First-principles data

C₆TaTi₅ [C2/m], neutral vacancy on the carbon sublattice (VC) / r²SCAN / total magnetic moment difference (cell with one vacancy minus perfect cell): 0.00 Bohr magnetons
ordered AlSb₀.₈₇₅P₀.₁₂₅ [F4̄3m] / HSE06 / formation energy: -0.3 eV atom⁻¹
GaSiTa₃ [Pmc2₁] / r²SCAN / formation energy: -0.5 eV atom⁻¹
Ag₂SSe₂Sn [Cmc2₁] / r²SCANh / magnetic moment: 0.0 Bohr magnetons per atom
N₂ScTi [R3̄m], (101̄4) surface / r²SCAN / ΔE_H₂O* (r2SCAN): -0.68 eV
Ca₄N₄Ru [P1̄] / r²SCAN / theoretical direct gap Eg^dir: 0.34 eV / theoretical electronic band gap Eg with SOC included: 0.10 eV
CdGa₃Sr [I4̄m2] / r²SCAN / shear modulus G: 35 GPa / modulus of elasticity: 87 GPa
B₂Ga₂O₇Sr [Cmcm], (110) surface / r²SCAN (remark: with the NH3 split) / ΔE_ads(NH₃) at a metal/metalloid cation site: -1.00 eV